| Crystal | Symmetry | Case | Method | Remark | Isotropic hyperfine coupling A_iso of the ⁷³Ge nucleus [MHz] | Anisotropic ⁷³Ge hyperfine coupling constant b (A∥ = a + 2b) [MHz] |
|---|---|---|---|---|---|---|
| alpha-germanium | - | defect pair of a vacancy and Ga at a substitutional site, at the measured lattice, charge -2, spin 1/2, about Cs symmetry, nucleus: Ge with 4 Ge at 2.45 Å, 4.29 Å from the atom with the most spin, mean of 2 alike | HSE06 | probably depends on the cell's size; sensitive to the k-mesh; the isotropic part lacks core polarization | -4.04 | -1.14 |
| zincblende Si0.5Ge0.5 | - | Pd-on-Si substitution, an ordered alloy, charge +1, spin 1/2, about C3v symmetry, nucleus: Ge with 3 Si at 2.39 Å and 1 Pd at 2.43 Å, with the most spin | PBEsol on HSE06 geometries | sensitive to the k-mesh; the isotropic part lacks core polarization | -31.8 | -10.6 |
| α-quartz germanium dioxide | #152 | defect pair of a Ge monovacancy and a Hf-on-Ge substitution, charge -1, spin 1/2, about C1 symmetry, nucleus: Ge with 4 O at 1.73 to 1.85 Å, 2.73 Å from the atom with the most spin | PBEsol on HSE06 geometries | the isotropic part lacks core polarization | 12.2 | 0.24 |
| hexagonal La2O3 | P-3m1 | Ge on La's site next to Si on La's site, charge +1, spin 1/2, about C1 symmetry, nucleus: Ge with 3 O at 1.80 to 1.87 Å, part of the defect and with the most spin | HSE06 | this charge is never the stable one; the isotropic part lacks core polarization | -612 | -19.5 |